## La3Mg2Au3Sn (space group Amm2), (010) surface, ending in half a plane of Mg over Au
r2SCAN results
work function: 3.38 eV

## ScGa2 (space group Imma), (103) facet, Sc-terminated, with 2 Ga beneath
r2SCAN results
work function: 4.22 eV

## Zr2Co3Sn2 (space group R3m), (10-11) facet, Zr-terminated, with Co, Sn, Co, Zr and Co beneath
r2SCAN results
work function: 3.30 eV

## BaY2S3 (space group P-3m1), (10-10) facet, terminated by S (out of YS), with Y (out of YS) and BaS beneath
r2SCAN results
work function: 3.45 eV

## Fe2AlGe (space group P4/mmm), (001) surface, ending in AlGe over 2 Fe
r2SCAN results
work function: 4.07 eV

## SrHgPb (space group P63mc), (10-12) facet, Hg-terminated, with Pb and 2 Sr beneath
r2SCAN results
work function: 3.32 eV

## FeNb3S6 (space group P6322), (0001) facet, terminated by 3 S, with 3 Nb beneath
r2SCAN results
work function: 6.15 eV

## Sr6GaN5 (space group P63/mcm), (0001) facet, terminated by a half-occupied layer of Sr, with 2 N beneath
r2SCAN results
remark: The ionisation energy lies outside the usual range, so it may be wrong
work function: 2.30 eV